{"compound": "O-vacancy defect in an a-In-Zn-O film composition of In:Zn = 1:2 (atomic)", "system": "156-atom sample no. 2", "method": "HISS + transition-state theory with r2SCAN prefactors", "remark": "a learned potential made the glass; not checked against measurements; corrected for the glass's own relaxation", "activation energy of the defect's diffusivity (charge +2, 100 to 400 °C) [eV]": 1.17, "log10 of the diffusivity's Arrhenius prefactor in cm²/s (charge +2, 100 to 400 °C)": -0.6}
{"compound": "amorphous Ta₂O₅ with 4.7 OH per 100 Å² of surface", "system": "tricarbonyl(trimethylenemethane)ruthenium adsorbed on a full inhibitor layer of acetic acid (bound by AcOH + OH* → C2H3O2* + H2O; 3.9 per nm²), less one molecule per cell,, 1.27 nm² cell", "method": "transition-state theory on HSE06-D3(BJ)//r2SCAN+rVV10", "remark": "not checked against measurements; one patch of a glass that a learned potential made; the slab has a lower form; with estimated vibrations", "Arrhenius activation energy of molecular desorption (250 °C) [eV]": 1.14, "log10 of the rate constant of molecular desorption in s⁻¹ (150 °C)": 3.9, "log10 of the rate constant of molecular desorption in s⁻¹ (250 °C)": 6.6, "log10 of the rate constant of molecular desorption in s⁻¹ (350 °C)": 8.3}